Computed values

Crystal, Space group, Case, Functional, Remark, Result
an O vacancy with added F near the interface of monoclinic HfO2(001) on amorphous SiO2, -, 6.2 Å into the amorphous SiO2 from interface 1, HISS, one site in one model; not checked against measurements, "detachment energy of fluorine as a free atom, with the charge state staying at +1 7.00 eV; detachment energy of fluorine as a free atom, with the charge state staying at 0 3.45 eV; binding energy (positive if bound) relative to a free F atom (Fermi level at the CBM of monoclinic HfO2) 4.91 eV"
gas-phase reaction AlMeCl2(PMe3) → AlMeCl2 + PMe3, -, -, a collision-limit estimate on ωB97M(2)//PBE0-D3(BJ), not checked against measurements, "log10 k∞ (s⁻¹), upper bound, 200 °C 5.2; log10 k∞ (s⁻¹), upper bound, 300 °C 7.5; log10 k∞ (s⁻¹), upper bound, 400 °C 9.2"
monoclinic HfO₂, -, "Sn replacing Hf complexed with W replacing Hf, charge 0, spin 1, about C1 symmetry, nucleus: O with 1 W at 2.13 Å and 3 Hf at 2.14 to 2.26 Å, 2.13 Å from the atom with the most spin", DFT-HSE06, -, "¹⁷O A_iso -0.20 MHz; axial component of the ¹⁷O hyperfine tensor, (A∥ − A_iso)/2 -2.63 MHz; ¹⁷O quadrupole coupling constant -1.95 MHz; quadrupole asymmetry parameter 0.31; Voronoi spin population of the atom 0.059 electrons; p-orbital spin population in the atom's PAW sphere 0.014 electrons"
otherwise clean silicon (001)-(2×1) surface whose top atomic layer is germanium, -, "reaction SiH2Cl* → SiH2* + Cl* (decomposition of an adsorbed fragment; the group's Cl moves to a surface Ge atom that is three or more bonds from its site, and its Si atom bonds to a surface Ge atom that is two bonds from its site) at the two atoms of one dimer (Ge-SiH2Cl and Ge-Cl), surface supercell of 2.36 nm²", transition-state theory on rev-vdW-DF2//r²SCAN+rVV10, r2SCAN+rVV10 missed its lab check on barriers; the reference surface relaxed to a lower form, "log k (base 10, s⁻¹), 400 °C 6.6; log k (base 10, s⁻¹), 600 °C 7.8; log k (base 10, s⁻¹), 800 °C 8.5; log k (base 10, s⁻¹), 1000 °C 9.0"
Ta₂C, "P-3m1, #164", "vacancy-mediated In diffusion, occupying the Ta lattice site, associated with a missing Ta atom", DFT-r2SCAN, this method missed its lab check, activation energy for diffusion with a frozen-in vacancy concentration 3.05 eV
a single Al adatom at an A step (with a square microfacet) of Pd(111), -, -, transition-state theory on RPBE with PBEsol's prefactor, "the same calculation in r2SCAN+rVV10 missed its lab check on barriers; the adatom is metastable, as it's lower once it enters or rearranges the surface; the slab's magnetism may be an artefact; the prefactor is assumed, and may be tenfold off; only a scale, as the barrier is under 3 kT", single-path rate of adatom descent at the step via atomic exchange at 25 °C 5.4e+11 s⁻¹; single-path rate of adatom descent at the step via atomic exchange at 100 °C 8.1e+11 s⁻¹; single-path rate of adatom descent at the step via atomic exchange at 250 °C 1.3e+12 s⁻¹; single-path rate of adatom descent at the step via atomic exchange at 400 °C 1.7e+12 s⁻¹
MoC, "P-6m2, #187", "Li solute, chemical-potential range limited by precipitation of the pure elements or by vacancies forming spontaneously, without other compounds as competing phases", optB86b-vdW on r²SCAN geometries, the same calculation in r2SCAN missed its lab check, "Mo-rich equilibrium activation enthalpy of diffusion via V_Mo, with its most stable site as the zero of energy 9.64 eV; equilibrium activation energy Q for diffusion via Mo vacancies in the C-rich limit, measured from its lowest-energy site 8.74 eV"
decomposition of surface-bound CCF₂ to surface-bound CCF and fluorine adatom on Ir(100), -, -, rev-vdW-DF2, not checked against measurements, ΔEr (each adsorbed species calculated separately) -0.26 eV
A-type La₂O₃, -, "Ge replacing La complexed with an interstitial H atom, charge +1, spin 1/2, about Cs symmetry, nucleus: La with 7 O at 2.34 to 2.66 Å, 3.45 Å from the atom with the most spin", DD-PBE0 on HSE06 geometries, this charge is never the stable one, Voronoi spin population of the atom 0.004 electrons
β-Si₃N₄(0001) surface with 6.0 F atoms and 6.0 NH groups per nm², -, "etch step (*N)2SiF2 + CH3F(g) → (*N)SiF3 + *N(CH3) (CH3F breaking the Si-N back bond; once the site has reacted with 1 HF; the site also has a dative bond to *NH2), in-plane cell area of 1.50 nm²", RPBE//r²SCAN+rVV10, not checked against measurements, pre-reaction adsorption energy (negative = favorable) 0.03 eV; ΔE (separated reactants → product) 1.25 eV
"In-Ga-Zn oxide (amorphous, 1:1:2 metal atomic ratio)", -, "O atom (neighbours Ga at 1.83 Å (which has 4 O), Zn at 1.98 Å (4 O), In at 2.11 Å (5 O)), defect-free, melt-quenched sample 8, broadened by 1 eV, energy scale aligned to the experimental peak of ZnO", LAK with a full core hole on r²SCAN geometries, not checked against measurements; a learned potential made the glass, O K-edge XAS peak cross-section (1st of 3 peaks) 0.77 Mb; σ_abs at O K-edge peak 2 of 3 0.82 Mb; σ_abs at the 3rd of 3 O K-edge peaks 0.40 Mb
GaN, -, "Cd replacing Ga complexed with an interstitial F atom, lowest formation energy configuration for each q", DFT-HSE06, the pair may not be bound; not checked against measurements, "shift of the defect formation energy on -1.5% hydrostatic volume change, q = -2, Fermi level pinned at the valence band maximum 325 meV; shift of the defect formation energy on +1.5% hydrostatic volume change, q = -2, Fermi level pinned at the valence band maximum -316 meV; strain-induced shift in formation energy under -2% in-plane biaxial strain on (001), q = -2, EF = E_VBM 561 meV; strain-induced shift in formation energy under +2% in-plane biaxial strain on (001), q = -2, EF = E_VBM -844 meV; E_form(ε = -1%) − E_form(ε = 0), uniaxial σ ∥ [100], q = -2, EF = EV, lowest-energy orientation 17 meV; E_form(ε = +1%) − E_form(ε = 0), uniaxial σ ∥ [100], q = -2, EF = EV, lowest-energy orientation -176 meV"
amorphous In-Ga oxide (In:Ga = 2:1), -, "O atom (bonded to 3 Ga at 1.85 to 2.02 Å), defect-free, quenched sample 3", DFT-r2SCAN, such values missed their lab check; a learned potential made the glass, oxygen-17 quadrupolar coupling C_Q 3.99 MHz; η (EFG) 0.45
amorphous SiO₂ surface with 4.1 OH groups per square nanometer, -, "reaction O-H* + O-Ti(C5Me5)(OMe)2* → (O)2Ti(C5Me5)(OMe)* + MeOH (later ligand exchange; following O-H* + Ti(C5Me5)(OMe)3 → O-Ti(C5Me5)(OMe)2* + MeOH; the grafted Ti is bonded to one O of the surface), simulation cell of area 1.45 nm²", r²SCAN+rVV10, one patch of a glass that a learned potential made, "Hirshfeld charge Q_Hirsh (reacting Ti, TS) 0.91 e"
Al(C₂H₅)₃* ⟶ Al(C₂H₅)₂* + C₂H₅* on Al/Ni-terminated NiAl(110) with a PF₃ areal density of 2.1 per nm², -, A = 0.94 nm², harmonic transition-state theory on RPBE//rev-vdW-DF2, "may be too fast, as any rise to the separated fragments isn't counted", "log10 of the reactive sticking probability at 300 °C, assuming no blocking by the layer -13.7"
"cleavage of Si(C(CH₃)₃)(OH)₂-OSiH₃ at its Si-O bond by the HF₂⁻ anion in water, as a cluster model for a low-k film or a silane monolayer", -, "associative attack at 1 molar etchant, with 3 more water molecules included explicitly", LC-ωPBE-D3(BJ)/SMD//B3LYP-D4, this method missed its lab check, "free energy of activation ΔG_act (25 °C, max. rise from reactants or any prior minimum) 80.2 kJ mol⁻¹; per-bond log10 TST rate (rate in s⁻¹) for 1 M etchant at T = 25 °C -1.3"
reaction Sc(Me-amd)Cp2* → Sc(cyclo[CCHCHCHCH])(Me-amd)(Cp)* + H* on Sc/Si-terminated ScSi(010) (axes c < a < b), -, "Me-amd: N,N'-dimethylacetamidinate", harmonic transition-state theory on RPBE//rev-vdW-DF2, "an adsorbate's ring lies on the surface, and has nearly left its metal", "200 °C forward rate constant, log10(k/s⁻¹) 4.9; 300 °C forward rate constant, log10(k/s⁻¹) 6.4; 400 °C forward rate constant, log10(k/s⁻¹) 7.5; log10 of the reverse reaction rate per site in s⁻¹ at unit coverages and 300 °C 2.2"
NbB₂, "P6/mmm, #191", Bi replacing B, optB86b-vdW on r²SCAN geometries, not checked against measurements, solution energy of Bi relative to bulk Bi and bulk B 11.85 eV
"a-Si₂N₂O with 1.7 NH₂/nm², 3.4 OH/nm² and 3.4 NH/nm²", -, "Hf atom (bonded to 4 N, and to O of the surface) of intact adsorbed Hf(NMe2)4, θ = 0.85 nm⁻²", HSE06 ΔSCF on r²SCAN+rVV10 geometries, "not checked against measurements; one small patch, and a learned potential made the glass; the surface is metastable, as it has a lower form; less sure for a transition metal in a compound", shift of the Hf 4f7/2 core-electron binding energy (CEBE) from that of Hf bonded to 4 N in an isolated Hf(NMe2)4 molecule 0.09 eV
single Zn atom on unsupported 1H-phase MoSe₂ monolayer with one substitutional O at an upper-face Se site, -, -, r²SCAN+rVV10, this method missed its lab check, "depth of the deepest binding site below the free-atom energy (positive if bound) 0.47 eV; ETS (through-sheet penetration, free atom = 0) 3.05 eV; most favorable site energy measured from bulk zinc 1.21 eV; transition-state energy for passing through the sheet, relative to bulk Zn 4.73 eV; energy of the lowest-energy site referenced to the adatom on the pristine sheet -0.27 eV; saddle-point energy for permeation through the sheet, relative to an adatom on the pristine sheet 3.25 eV"
fluorinated bixbyite In₂O₃(111) with 3.4 F/nm², -, "reaction In(PEt3)* + 3 F* → In vacancy + InF3(PEt3)(g) at a top In atom (originally bonded to 3 O and 3 F), cell area 1.78 nm²", ωB97M-V//r²SCAN+rVV10, not checked against measurements; a state may be metastable, desorption energy (E_des) of the etch product 6.15 eV
TiF₄ on Al-terminated Al₃Ti(110) with 7.1 preadsorbed CH₃ per nm², -, A = 1.4 nm², rev-vdW-DF2, the surface itself rearranges; the layer rearranges into a lower form than its reference; an adsorbed state may be short-lived; the layer has a lower arrangement that the search missed; the search may have missed a lower arrangement of the layer; the layer is metastable, Δφ on adsorption 0.15 eV; largest harmonic frequency of the adsorbed species 641 cm⁻¹
reaction Si2Cl6* → 2 SiCl3* on Ni-terminated δ-Ni2Si(100) (axes b < a < c) precovered with 3.8 CO per nm², -, A = 1.05 nm², harmonic transition-state theory on rev-vdW-DF2, "this method missed its lab check on clean surfaces' barriers; the layer rearranges into a higher form than its reference, and a lower one may exist; DFT didn't follow the whole path; may be too fast, as any rise to the separated fragments isn't counted", "200 °C forward rate constant, log10(k/s⁻¹) -0.4; 300 °C forward rate constant, log10(k/s⁻¹) 1.8; 400 °C forward rate constant, log10(k/s⁻¹) 3.4; log10 of the reactive sticking probability at 300 °C, assuming no blocking by the layer -10.0"
Si(100)-(2×1)-H phase with all dimers doubly occupied as H–Si–Si–H, -, "band of the rock of CH3 bonded to C (mixed with the C-C stretch of CH3 bonded to C; the 3rd highest in wavenumber of 5 such; 5 modes per cell) at the reacting site after the step Si-H* + Mo(NtBu)2(NMe2)2 → Si-Mo(NtBu)2(NMe2)* + HNMe2, simulation cell of 1.2 nm²", DFT-PBEsol, "not checked against measurements; the product may have lower forms; rough, from few k-points", in-plane IR intensity per cell (x + y) 2.3 km/mol
alpha-Al₂O₃, "R-3c, #167", "Re replacing Al, charge +4, atom: O with 1 Re at 1.82 Å and 3 Al at 1.96 to 2.21 Å, 1.8 Å from the defect", PBEsol ΔSCF on r²SCAN geometries, "such values missed their lab check; less sure, as charge may have moved towards the hole", O 1s binding energy shift with respect to the pristine bulk 2.63 eV
dissociation SiHCl₃* → SiHCl₂* + Cl* on the mixed Ru/Si-terminated RuSi(110) surface (CsCl structure) precovered with 2.1 tmm per nm², -, "0.97 nm² cell, tmm: trimethylenemethane", rev-vdW-DF2, -, "Si–Cl distance in the transition state, breaking bond 2.22 Å; magnitude of the TS imaginary frequency with the slab atoms held fixed 87 cm⁻¹; net Bader charge on the adsorbate in the activated complex -0.29 e; zero-point vibrational energy correction to the forward reaction barrier -0.02 eV"
h-BN, P63/mmc, "N on B's site, net spin 0 μB at charge 0 and 1 μB at charge -1", DFT-r2SCAN, "the same atoms are lower as another defect; one vibration describes it poorly; from an extrapolated curve; such barriers missed their lab check, and real ones can be far lower", Marcus barrier for electron capture in charge state 0 0.33 eV
the aqueous cleavage of the Si-O bond of Si(OH)3-OSi(OH)3 (a cluster model of SiO2) by acid hydrolysis with H3O⁺, -, "6 further explicit waters, etchant at 1 mol/L, associative path", PBE0-D3(BJ)/SMD//B3LYP-D4, "this method missed its lab check; the change with temperature is unreliable; a lower path may exist; probably too high, as the hydronium must stay beside the bond", per-bond log10 TST rate (rate in s⁻¹) for 1 M etchant at T = 80 °C -0.3; per-bond log10 TST rate (rate in s⁻¹) for 1 M etchant at T = 160 °C 0.2
one Cl atom on free-standing monolayer h-BN with a four-atom hole (one N and its three neighbours) whose 6 rim atoms are replaced by O, -, at the saddle point for passage through the sheet, HSE06-D3(BJ) on r²SCAN+rVV10 geometries, -, total magnetic moment μ_tot (spin contribution) 1 Bohr magnetons; calculated Γ-point energy gap Eg in a supercell with 68 sheet atoms 2.33 eV
decomposition of surface-bound CF₃C(O)₂CC(CF₃)O to surface-bound CF₃C(O)CC(CF₃)O and oxygen adatom on Rh(100), -, -, optB88-vdW//rev-vdW-DF2, the same calculation in rev-vdW-DF2 missed its lab check, "forward barrier Ea,fwd, referenced to the adsorbed reactant 0.16 eV"
"In-Ga-Zn oxide (amorphous, 10:1:1 metal atomic ratio)", -, "random atom, defectless", HSE06 ΔSCF on r²SCAN geometries, not checked against measurements; a learned potential made the glass, XPS binding-energy shift of Zn 2p from the zinc average in the defect-free film (highest value among 14 sites) 0.43 eV; site-to-site variation (1σ) in the Zn 2p core-level shift across 14 sites 0.27 eV; Zn 2p core-level shift (CLS) averaged over the 8 sites with 4 O as bonded neighbours and referenced to the mean Zn binding energy in the defect-free film 0.01 eV; Zn 2p core-level shift (CLS) averaged over the 6 sites with 5 O as bonded neighbours and referenced to the mean Zn binding energy in the defect-free film -0.12 eV
"In-Ga-Zn oxide (amorphous, 3:2:1 metal atomic ratio)", -, "Ga atom (bonded to 4 O; to 5 O without the defect; 2.57 Å from the defect) at an O vacancy (charge 0; the missing O was bonded to 1 In and 2 Ga; nearest metals In at 1.7 Å, Ga at 1.8 Å, Ga at 2.6 Å, Ga at 3.1 Å and In at 3.8 Å)", DFT-r2SCAN, such values missed their lab check; a learned potential made the glass, ⁷¹Ga NMR quadrupolar coupling parameter C_Q 28.8 MHz; η (EFG) 0.25